DFT results

Within r²SCAN, Mg diffusion along the Σ11 (113)[1-10] symmetric tilt grain boundary in fcc Al (remark: this method missed its lab check) is found to have an E_seg relative to the most stable bulk Al site (negative = bound) of -0.14 eV.